DFT results

HSE06-D3(BJ)//r2SCAN+rVV10 run on H-Ge(111) surface with each top Ge atom singly terminated, etch step (*Ge)GeH2Cl + H2O(g) → *GeH + GeH2Cl(OH)(g) (H2O breaking the last Ge-Ge back bond), 1.25 nm² surface cell (remark: not checked against measurements) finished: binding energy of the reactant to the surface (negative if bound) = -0.22 eV, ΔE (separated reactants → separated products) = 0.63 eV, energy of the adsorbed products relative to the separated reactants = 0.34 eV, E_des of the gaseous product = 0.29 eV
ωB97M-V//r2SCAN+rVV10 run on α-cristobalite SiO2(101) with 4.9 single silanols per nm², reaction O-Fe(C5H5)* + HCOOH → O-Fe(O2CH)* + CpH (co-reactant's ligand exchange; following O-H* + FeCp2 → O-Fe(C5H5)* + CpH; the grafted Fe is bonded to one O and one OH of the surface), 1.63 nm² cell (remark: not checked against measurements) finished: binding energy before reaction (negative if bound) = -0.91 eV, ΔE_rxn from the separated reactants to the separated products = -0.36 eV, reaction energy ΔE, separated reactants → adsorbed products (before desorption) = -0.72 eV, ΔE_des of the gaseous product = 0.36 eV
RPBE//r2SCAN+rVV10 run on Si(100)-(2×1), with one H on each dimer atom, etch step H2O2(g) → H2O (near the surface, with no covalent bond to it) + O (on the site's neighbour Si and a further Si), with the surface's Si-Si parted (the first reaction of H2O2 near the Si-Si back bond of (*Si)2(*SiH)SiH; biaxially strained by +2%), 1.23 nm² cell (remark: not checked against measurements) finished: binding energy of the reactant to the surface (negative if bound) = 0.11 eV, product energy relative to the separated reactants = -4.15 eV
HSE06-D3(BJ)//r2SCAN+rVV10 run on β-Si3N4(0001) with surface group densities of 6.0 nm⁻² for NH2 and 6.0 nm⁻² for NH, etch step (*N)2(*NH)Si(CH3) + HCl(g) → (*N)2(*NH)SiCl + CH4(g) (HCl replacing CH3), 1.50 nm² surface cell (remark: not checked against measurements; a proton is already shared or passed in the adsorbed state) finished: binding energy of the reactant to the surface (negative if bound) = -1.05 eV